{"compound": "C on O's site with added H near the interface of amorphous SiO2 on β-Ga2O3(-201)", "system": "3.2 Å into the β-Ga2O3 from interface 1", "method": "hybrid DFT (HSE06)", "remark": "one site in one model; the passivant doesn't stay bonded at the defect; includes a wider rearrangement of the stack; an unsure charge correction; its depth differs with its charge; this method missed its lab check", "ε(+7/-1) − E_VBM(β-Ga2O3) [eV]": 2.88}
{"compound": "interstitial H close to the a-Al2O3/(-201)-oriented β-Ga2O3 interface", "system": "0.2 Å into the β-Ga2O3 from interface 1, bonded to 1 O at charge +1, bonded to 3 Al at charge -1", "method": "TASK", "remark": "one site in one model; one charge is only metastable; its depth differs with its charge; the same calculation in HSE06 missed its lab check", "ε(+1/0) − E_VBM(β-Ga2O3) [eV]": 5.71}